Computed values

crystal; space group; theory; result
Nb11Cr; Cmmm; PBEsol; computed E_gap 0.0 eV
Cd6Hg2Se5Te3; P3m1, #156; PBEsol; volume 31 Å^3/atom